Calculated properties

ordered Sr2AsCl0.5Br0.5 (P2/m)
functional: PET-MAD-S 1.6 (machine-learned potential)
volume per atom: 32 Å^3/atom

InGe2Sb (I-42d)
functional: SevenNet-l3i5 (machine-learned potential)
volume per atom: 30 Å^3/atom